Calculated properties

As4Ba3Zn2 [C2/m] by r2SCAN+rVV10 => ε″ (interband, 0.5 eV) 0.47, ε″ (interband, 0.75 eV) 0.59, ε″ (interband, 1 eV) 1.3, ε″ (interband, 1.25 eV) 2.0, ε″ (interband, 1.5 eV) 2.0, ε″ (interband, 2 eV) 4.7
Ag3Ba2GaZn4 [P-4m2] by r2SCAN => ε″ (interband, 0.5 eV) 89, ε″ (interband, 0.75 eV) 61, ε″ (interband, 1 eV) 43, ε″ (interband, 1.25 eV) 35, ε″ (interband, 1.5 eV) 28, ε″ (interband, 2 eV) 15